r²SCAN run on RuIr3 (I4/mmm, #139) finished: root-mean-square Fermi velocity = 7.83 10⁵ m/s, plasma frequency along a = 9.91 eV, plasma frequency along b = 9.91 eV, plasma frequency along c = 9.71 eV